{"formula": "orthorhombic Cd4MgHgBe2Te8", "sg": "Imm2", "xc": "PBEsol", "hole effective mass (harmonic mean over directions) [m_e]": 0.200}
{"formula": "trigonal MgZn5S5Se", "sg": "P3m1", "xc": "PBEsol", "hole effective mass (harmonic mean over directions) [m_e]": 0.415}